Computed values

GGA-PBEsol gives potassium lutetium tetrafluoride in R-3m, no. 166 (remark: without LO-TO splitting) a maximum zone-center phonon frequency (no LO-TO splitting) of 466 cm^-1.